Calculations on Ge<sub>3</sub>Ir<sub>4</sub>SnY<sub>2</sub> (#115) with DFT-r2SCAN yield a (ρλ)_max (worst transport axis) of 35.1 ×10⁻¹⁶ Ω m².

Calculations on YGa5 (Cmmm) with DFT-r2SCAN yield a (ρλ)_max (worst transport axis) of 15.5 ×10⁻¹⁶ Ω m².

With DFT-r2SCAN, we obtain for Mg<sub>8</sub>RhZn<sub>2</sub> (#12) a (ρλ)_max (worst transport axis) of 16.1 ×10⁻¹⁶ Ω m².

Calculations on Ca8IrBi2 (C2/m) with DFT-r2SCAN yield a (ρλ)_max (worst transport axis) of 86.8 ×10⁻¹⁶ Ω m² and a transport spin polarization P<sub>t</sub> of 30 %.

Calculations on Zr9TiIn2 (P4/mmm) with DFT-r2SCAN yield a (ρλ)_max (worst transport axis) of 25.9 ×10⁻¹⁶ Ω m².

Calculations on BCZr<sub>2</sub> (#63) with DFT-r2SCAN yield a (ρλ)_max (worst transport axis) of 24.9 ×10⁻¹⁶ Ω m².

With DFT-r2SCAN, we obtain for InMn<sub>5</sub>Rh<sub>6</sub> (#71) a (ρλ)_max (worst transport axis) of 38.3 ×10⁻¹⁶ Ω m².

With DFT-r2SCAN, we obtain for RaTc2P2 (I4/mmm) a (ρλ)_max (worst transport axis) of 58.6 ×10⁻¹⁶ Ω m² and a transport spin polarization P<sub>t</sub> of -12 %.

Calculations on EuCuOSe (P4/nmm) with DFT-r2SCAN yield a (ρλ)_max (worst transport axis) of 77.3 ×10⁻¹⁶ Ω m² and a transport spin polarization P<sub>t</sub> of -14 %.

With DFT-r2SCAN, we obtain for Y5ZrAg4 (P4/mmm) a (ρλ)_max (worst transport axis) of 35.1 ×10⁻¹⁶ Ω m².

With DFT-r2SCAN, we obtain for CoNi<sub>2</sub>Zn<sub>4</sub> (#139) a (ρλ)_max (worst transport axis) of 22.7 ×10⁻¹⁶ Ω m².

With DFT-r2SCAN, we obtain for Au<sub>3</sub>Cu<sub>2</sub>Pd<sub>3</sub> (#47) a (ρλ)_max (worst transport axis) of 11.4 ×10⁻¹⁶ Ω m².